First-principles data

| compound | space group | system | functional | remark | result |
|---|---|---|---|---|---|
| GaInZnO₄ | R3m | silicon-for-oxygen substitution, ordered cell, (1 Zn, 3 In) environment of the O site, charge +4, Si off-site relaxation like a vacancy–interstitial pair, without free-carrier scattering, defect density 1e20 cm⁻³ | r2SCAN + T-matrix and Boltzmann transport | this method missed its lab check on dopants that give free carriers; the defect's scattering is probably a little low; the real, disordered material conducts heat much less well; rough, as an atom is too loosely held to be harmonic | mean phonon-defect scattering rate from the force-constant change alone (0.5 THz) 0.54 ns⁻¹; mean phonon-defect scattering rate from the force-constant change alone (1 THz) 19 ns⁻¹; mean phonon-defect scattering rate from the force-constant change alone (1.5 THz) 140 ns⁻¹; mean phonon-defect scattering rate from the force-constant change alone (2 THz) 250 ns⁻¹; mean phonon-defect scattering rate from the force-constant change alone (3 THz) 140 ns⁻¹; mean phonon-defect scattering rate from the force-constant change alone (4 THz) 180 ns⁻¹ |
| 3C-SiC | - | lithium-for-silicon substitution, defect charge -1, spin moment 2 μB, concentration 1·10²⁰ cm⁻³, neglecting scattering by free electrons and holes | r2SCAN + T-matrix and Boltzmann transport | this method missed its lab check on dopants that give free carriers; the defect's scattering is probably a little low; leaves out scattering by the defect's spin or reorientation; rough, as its electronic state depends on the k-points | mean phonon-defect scattering rate from the force-constant change alone (2 THz) 0.43 ns⁻¹; mean phonon-defect scattering rate from the force-constant change alone (3 THz) 2.5 ns⁻¹; mean phonon-defect scattering rate from the force-constant change alone (4 THz) 11 ns⁻¹; mean phonon-defect scattering rate from the force-constant change alone (6 THz) 220 ns⁻¹; mean phonon-defect scattering rate from the force-constant change alone (8 THz) 130 ns⁻¹; mean phonon-defect scattering rate from the force-constant change alone (12 THz) 120 ns⁻¹ |